First-principles data

Crystal  Case  Method  Remark  Initial-state O 1s core-level binding energy shift relative to the O average in the defect-free film [eV]  ΔE_B(O 1s, initial state) with respect to the same site in the defect-free cell [eV]
amorphous oxide of In and Ga in the atomic ratio 1:1  O atom (bonded to 3 Ga; 2.72 Å from the defect) at an O vacancy with one H 3.7 Å away (charge -1; as H on metal; the missing O was bonded to 1 In and 2 Ga; the metals nearest to the vacant site are In at 1.5 Å, In at 2.0 Å, In at 2.4 Å, In at 3.3 Å and Ga at 3.3 Å)  r2SCAN  not checked against measurements; a learned potential made the glass; it may ionize in a larger cell; metals trap two of the electrons, and in HSE06 such forms are almost never as stable as charge +1; without the cell's charged background, about 0.2 eV higher per unit of positive charge; with the core hole its sign may differ  0.36  -0.03
amorphous In-Ga oxide (In:Ga = 1:2)  O atom (bonded to 3 Ga; 2.86 Å from the defect) at an O vacancy (charge +2; the missing O was bonded to 2 Ga; nearest metals Ga at 2.2 Å, Ga at 2.7 Å, Ga at 2.9 Å, In at 3.4 Å and In at 3.5 Å)  r2SCAN  not checked against measurements; a learned potential made the glass; without the cell's charged background, about 0.2 eV higher per unit of positive charge; with the core hole its sign may differ  0.58  0.43
amorphous In-Ga-Zn oxide (In:Ga:Zn = 3:1:1)  O atom (bonded to 2 In and 2 Zn; 3.81 Å from the defect) at interstitial H (charge +1; as a hydroxyl; nearest metals In at 2.4 Å, Zn at 2.6 Å, In at 2.6 Å, In at 2.9 Å and Ga at 3.0 Å)  r2SCAN  not checked against measurements; a learned potential made the glass; without the cell's charged background, about 0.2 eV higher per unit of positive charge; with the core hole its sign may differ  0.21  0.14
amorphous InGaZnO₄ (a-InGaZnO₄)  O atom (bonded to 2 Ga and 1 Zn; 2.73 Å from the defect) at an O vacancy with one H 2.6 Å away (charge -1; as H on metal; the missing O was bonded to 1 In, 1 Ga and 1 Zn; the metals nearest to the vacant site are In at 1.5 Å, Ga at 1.6 Å, Ga at 2.6 Å, Ga at 3.5 Å and Ga at 3.6 Å)  r2SCAN  not checked against measurements; a learned potential made the glass; the structure isn't a minimum in HSE06; metals trap two of the electrons, and in HSE06 such forms are almost never as stable as charge +1; without the cell's charged background, about 0.2 eV higher per unit of positive charge; with the core hole its sign may differ  -0.38  -0.66
amorphous oxide of In and Zn in the atomic ratio 1:2  O atom (bonded to 4 In; 2.38 Å from the defect) at interstitial H (charge -1; as a hydroxyl; nearest metals In at 2.5 Å, In at 2.6 Å, In at 2.8 Å, In at 2.9 Å and In at 3.3 Å)  r2SCAN  not checked against measurements; a learned potential made the glass; metals trap two of the electrons, and in HSE06 such forms are almost never as stable as charge +1; includes a lasting rearrangement of the glass; without the cell's charged background, about 0.2 eV higher per unit of positive charge; with the core hole its sign may differ  0.00  0.09
amorphous oxide of Ga and Zn in the atomic ratio 2:1  O atom (bonded to 2 Ga and 1 Zn; 2.58 Å from the defect) at an O vacancy holding two H (charge 0; as two H on metals; the missing O was bonded to 3 Ga; nearest metals Ga at 1.8 Å, Ga at 2.1 Å, Ga at 2.2 Å, Zn at 3.4 Å and Ga at 3.5 Å)  r2SCAN  not checked against measurements; a learned potential made the glass; with the core hole its sign may differ  0.04  0.22
amorphous In-Ga-Zn-O (In:Ga:Zn = 1:2:1)  O atom (bonded to 1 In, 1 Ga and 1 Zn; 3.09 Å from the defect) at an O vacancy with one H 2.4 Å away (charge -1; as H on metal; the missing O was bonded to 3 Ga; the metals nearest to the vacant site are Ga at 1.4 Å, Zn at 2.0 Å, Ga at 2.3 Å, Zn at 3.0 Å and Ga at 3.2 Å)  r2SCAN  not checked against measurements; a learned potential made the glass; metals trap two of the electrons, and in HSE06 such forms are almost never as stable as charge +1; without the cell's charged background, about 0.2 eV higher per unit of positive charge; with the core hole its sign may differ  -0.36  0.12
amorphous In-Ga-Zn-O (In:Ga:Zn = 4:1:1)  O atom (bonded to 2 In, 1 Ga and 1 Zn; 2.40 Å from the defect) at interstitial H (charge +1; as a hydroxyl; nearest metals In at 2.7 Å, Zn at 2.7 Å, Zn at 2.8 Å, In at 2.8 Å and In at 2.9 Å)  r2SCAN  not checked against measurements; a learned potential made the glass; without the cell's charged background, about 0.2 eV higher per unit of positive charge; with the core hole its sign may differ  0.57  0.14
amorphous oxide of Ga and Zn in the atomic ratio 1:1  O atom (bonded to 1 Ga and 3 Zn; 2.93 Å from the defect) at interstitial H (charge -1; as H on metal; nearest metals Zn at 1.6 Å, Ga at 1.8 Å, Zn at 2.4 Å, Ga at 3.0 Å and Zn at 3.1 Å)  r2SCAN  not checked against measurements; a learned potential made the glass; usually not the lowest form at this charge; without the cell's charged background, about 0.2 eV higher per unit of positive charge; with the core hole its sign may differ  -0.46  -0.09
amorphous oxide of In and Zn in the atomic ratio 2:1  O atom (of a hydroxyl; neighbours In at 2.21 Å (which has 6 O), In at 2.23 Å (5 O); H at 0.986 Å; 0.99 Å from the defect) at an O vacancy holding two H (charge +2; as one H on metal and a hydroxyl; the missing O was bonded to 4 In; nearest metals In at 1.9 Å, In at 2.0 Å, In at 2.4 Å, In at 2.6 Å and In at 3.3 Å)  r2SCAN  not checked against measurements; a learned potential made the glass; includes a lasting rearrangement of the glass; without the cell's charged background, about 0.2 eV higher per unit of positive charge; with the core hole its sign may differ  0.67  1.37
amorphous In-Ga-Zn-O (In:Ga:Zn = 2:3:1)  O atom (bonded to 2 Ga and 1 Zn; 2.57 Å from the defect) at an O vacancy with one H 3.9 Å away (charge -1; as H on metal; the missing O was bonded to 1 In, 2 Ga and 1 Zn; the metals nearest to the vacant site are Zn at 1.5 Å, Ga at 1.8 Å, Ga at 2.1 Å, Zn at 2.6 Å and In at 3.6 Å)  r2SCAN  not checked against measurements; a learned potential made the glass; metals trap two of the electrons, and in HSE06 such forms are almost never as stable as charge +1; without the cell's charged background, about 0.2 eV higher per unit of positive charge; with the core hole its sign may differ  0.05  0.28
amorphous In-Ga-Zn-O (In:Ga:Zn = 2:1:2)  O atom (bonded to 2 In and 2 Zn; 3.61 Å from the defect) at an O vacancy holding two H (charge +2; as one H on metal and a hydroxyl; the missing O was bonded to 1 In, 1 Ga and 1 Zn; nearest metals Ga at 1.7 Å, In at 2.3 Å, Zn at 2.4 Å, In at 3.3 Å and Zn at 3.4 Å)  r2SCAN  not checked against measurements; a learned potential made the glass; without the cell's charged background, about 0.2 eV higher per unit of positive charge; with the core hole its sign may differ  0.15  0.11
amorphous oxide of Ga and Zn in the atomic ratio 5:1  O atom (bonded to 3 Ga; 3.48 Å from the defect) at an O vacancy (charge +2; the missing O was bonded to 3 Ga; nearest metals Ga at 2.0 Å, Ga at 2.1 Å, Ga at 2.7 Å, Ga at 2.9 Å and Ga at 3.3 Å)  r2SCAN  not checked against measurements; a learned potential made the glass; includes a lasting rearrangement of the glass; without the cell's charged background, about 0.2 eV higher per unit of positive charge; with the core hole its sign may differ  0.19  -0.02
amorphous In-Ga-Zn-O (In:Ga:Zn = 2:1:3)  O atom (bonded to 1 In and 4 Zn; to 1 In and 3 Zn without the defect; 3.33 Å from the defect) at interstitial H (charge -1; as a hydroxyl; nearest metals In at 2.3 Å, In at 2.5 Å, Zn at 2.5 Å, Zn at 2.6 Å and Zn at 2.7 Å)  r2SCAN  not checked against measurements; a learned potential made the glass; metals trap two of the electrons, and in HSE06 such forms are almost never as stable as charge +1; without the cell's charged background, about 0.2 eV higher per unit of positive charge; with the core hole its sign may differ  -1.15  -1.69
amorphous Ga-Zn oxide (Ga:Zn = 1:2)  O atom (bonded to 4 Zn; 2.88 Å from the defect) at an O vacancy with one H 3.9 Å away (charge -1; as H on metal; the missing O was bonded to 4 Zn; the metals nearest to the vacant site are Zn at 1.6 Å, Zn at 1.8 Å, Zn at 1.9 Å, Zn at 2.1 Å and Zn at 2.9 Å)  r2SCAN  not checked against measurements; a learned potential made the glass; it may ionize in a larger cell; metals trap two of the electrons, and in HSE06 such forms are almost never as stable as charge +1; without the cell's charged background, about 0.2 eV higher per unit of positive charge; with the core hole its sign may differ  0.02  0.16
amorphous In-Ga-Zn-O (In:Ga:Zn = 1:4:1)  O atom (bonded to 1 Ga and 2 Zn; 3.63 Å from the defect) at an O vacancy holding two H (charge 0; as two H on metals; the missing O was bonded to 1 In, 1 Ga and 1 Zn; nearest metals Zn at 2.1 Å, Ga at 2.2 Å, In at 2.6 Å, Ga at 2.8 Å and Zn at 3.1 Å)  r2SCAN  not checked against measurements; a learned potential made the glass; with the core hole its sign may differ  -0.39  -0.01
amorphous oxide of Ga and Zn in the atomic ratio 1:5  O atom (neighbours Zn at 1.83 Å (which has 4 O), Zn at 1.86 Å (4 O), Zn at 1.91 Å (4 O); 2.74 Å from the defect) at an O vacancy (charge +2; the missing O was bonded to 1 Ga and 2 Zn; nearest metals Ga at 2.4 Å, Zn at 2.7 Å, Zn at 2.7 Å, Zn at 2.7 Å and Zn at 2.8 Å)  r2SCAN  not checked against measurements; a learned potential made the glass; without the cell's charged background, about 0.2 eV higher per unit of positive charge; with the core hole its sign may differ  -0.78  -0.76
amorphous In-Ga oxide (In:Ga = 2:1)  O atom (bonded to 2 In and 1 Ga; 2.99 Å from the defect) at an O vacancy holding one H (charge +1; as H on metal; the missing O was bonded to 2 In and 1 Ga; nearest metals Ga at 1.9 Å, In at 2.1 Å, In at 2.2 Å, In at 3.4 Å and In at 3.6 Å)  r2SCAN  not checked against measurements; a learned potential made the glass; without the cell's charged background, about 0.2 eV higher per unit of positive charge; with the core hole its sign may differ  -0.07  0.19
amorphous In-Ga-Zn-O (In:Ga:Zn = 2:1:1)  O atom (bonded to 2 In and 2 Zn; 3.79 Å from the defect) at an O vacancy with one H 2.1 Å away (charge -1; as H on metal; the missing O was bonded to 2 In and 1 Ga; the metals nearest to the vacant site are Ga at 1.5 Å, In at 1.7 Å, In at 2.3 Å, Ga at 3.8 Å and In at 3.9 Å)  r2SCAN  not checked against measurements; a learned potential made the glass; metals trap two of the electrons, and in HSE06 such forms are almost never as stable as charge +1; without the cell's charged background, about 0.2 eV higher per unit of positive charge; with the core hole its sign may differ  -0.30  0.04
amorphous In-Ga-Zn oxide (In:Ga:Zn = 3:1:2)  O atom (bonded to 4 In; 2.95 Å from the defect) at an O vacancy (charge +2; the missing O was bonded to 2 In, 1 Ga and 1 Zn; nearest metals In at 2.0 Å, Ga at 2.1 Å, In at 2.6 Å, Zn at 2.8 Å and Zn at 3.2 Å)  r2SCAN  not checked against measurements; a learned potential made the glass; includes a lasting rearrangement of the glass; without the cell's charged background, about 0.2 eV higher per unit of positive charge; with the core hole its sign may differ  0.28  0.31
amorphous In-Ga-Zn oxide (In:Ga:Zn = 1:3:2)  O atom (bonded to 2 Ga and 1 Zn; 3.91 Å from the defect) at interstitial H (charge -1; as H on metal; nearest metals Ga at 1.6 Å, Zn at 1.8 Å, Ga at 3.1 Å, In at 3.2 Å and Ga at 3.3 Å)  r2SCAN  not checked against measurements; a learned potential made the glass; usually not the lowest form at this charge; without the cell's charged background, about 0.2 eV higher per unit of positive charge; with the core hole its sign may differ  0.26  0.05
amorphous oxide of In and Zn in the atomic ratio 1:1  O atom (bonded to 1 In and 3 Zn; 3.20 Å from the defect) at interstitial H (charge +1; as a hydroxyl; nearest metals Zn at 2.5 Å, Zn at 2.5 Å, Zn at 2.5 Å, In at 2.7 Å and In at 2.8 Å)  r2SCAN  not checked against measurements; a learned potential made the glass; includes a lasting rearrangement of the glass; without the cell's charged background, about 0.2 eV higher per unit of positive charge; with the core hole its sign may differ  -0.16  0.02
amorphous Ga₂O₃ (a-Ga₂O₃)  O atom (bonded to 3 Ga; 2.72 Å from the defect) at an O vacancy with one H 2.5 Å away (charge -1; as H on metal; the missing O was bonded to 3 Ga; the metals nearest to the vacant site are Ga at 1.1 Å, Ga at 1.6 Å, Ga at 2.5 Å, Ga at 3.1 Å and Ga at 3.4 Å)  r2SCAN  not checked against measurements; a learned potential made the glass; metals trap two of the electrons; without the cell's charged background, about 0.2 eV higher per unit of positive charge; with the core hole its sign may differ  0.45  0.25
amorphous oxide of In and Zn in the atomic ratio 5:1  O atom (bonded to 4 In; 2.74 Å from the defect) at interstitial H (charge +1; as a hydroxyl; nearest metals Zn at 2.5 Å, Zn at 2.5 Å, In at 2.7 Å, In at 2.7 Å and In at 2.8 Å)  r2SCAN  not checked against measurements; a learned potential made the glass; without the cell's charged background, about 0.2 eV higher per unit of positive charge; with the core hole its sign may differ  -0.11  -0.19